DFT results

compound	space group	case	theory	computed band gap [eV]
AlB7N8	Pmm2, orthorhombic	at 2 GPa	PBE+D3(BJ)	1.74